Computed values

## WSeS (P-6m2)
r2SCAN+rVV10 results
mean force-constant self-term for W: 407 N/m
mean force-constant self-term for Se: 216 N/m
mean force-constant self-term for S: 215 N/m

## potassium triniobate (Cmcm)
r2SCAN meta-GGA results
mean force-constant self-term for K: 32 N/m
mean force-constant self-term for Nb: 578 N/m
mean force-constant self-term for O: 234 N/m

## alpha-lithium amide (I-4)
r2SCAN meta-GGA results
mean force-constant self-term for Li: 74 N/m
mean force-constant self-term for N: 528 N/m
mean force-constant self-term for H: 253 N/m

## cotunnite-type CaH2 (Pnma)
r2SCAN meta-GGA results
mean force-constant self-term for Ca: 109 N/m
mean force-constant self-term for H: 48 N/m

## langasite-type BTGS
r2SCAN meta-GGA results
mean force-constant self-term for Ba: 108 N/m
mean force-constant self-term for Ga: 359 N/m
mean force-constant self-term for Ta: 485 N/m
mean force-constant self-term for Si: 732 N/m
mean force-constant self-term for O: 263 N/m

## Ni6Mo6C (Fd-3m)
r2SCAN meta-GGA results
mean force-constant self-term for Mo: 186 N/m
mean force-constant self-term for Ni: 207 N/m
mean force-constant self-term for C: 218 N/m

## barium iridate (C2/c)
r2SCAN meta-GGA results
mean force-constant self-term for Ba: 98 N/m
mean force-constant self-term for Ir: 482 N/m
mean force-constant self-term for O: 158 N/m

## HgNdCsSe3 (Cmcm)
r2SCAN+rVV10 results
mean force-constant self-term for Cs: 26 N/m
mean force-constant self-term for Nd: 100 N/m
mean force-constant self-term for Hg: 79 N/m
mean force-constant self-term for Se: 87 N/m